r²SCAN+U gives the potassium indium chromium fluoride K2InCrF6 (Pmmn) a site moments (Cr) of 2.38 μB. r²SCAN predicts that Cs4(O2)6Br (Im-3) has a site moments (O) of 0.16 μB. r²SCAN+U predicts that the rubidium silver plutonium bromide Rb2AgPuBr6 (P2_1/c) has a site moments (Pu) of 4.81 μB. r²SCAN gives intermetallic FePd6Zn2 (P4_2/mnm) a site moments (Fe) of 3.48 μB. r²SCAN+rVV10 gives Rb3ThPu2S6 (C2/m) a site moments (Th) of 0.07 μB and a site moments (Pu) of 5.01 μB. r²SCAN+U gives the rubidium cobalt oxide Rb3CoO3 (P6_3/m) a site moments (Co) of 2.65 μB and a site moments (O) of 0.32 μB. r²SCAN+U+rVV10 predicts that FeRu2(CO)6Cl6·3H2O (P-1) has a site moments (Fe) of 3.43 μB. r²SCAN predicts that YScMg (Cmcm) has a site moments (Y) of 0.20 μB, a site moments (Sc) of 0.37 μB and a site moments (Mg) of 0.04 μB. r²SCAN gives YCo2GeP (I4mm) a site moments (Co) of 0.77 μB. r²SCAN predicts that the manganese nickel phosphide MnNi5P (P4/mmm) has a site moments (Mn) of 3.68 μB. r²SCAN+rVV10 predicts that Na3Pu3SbSe8 (R-3m) has a site moments (Pu) of 4.64 μB. r²SCAN predicts that the potassium lithium protactinium sulfide KLiPa2S5 (I4/mcm) has a site moments (Pa) of 0.80 μB.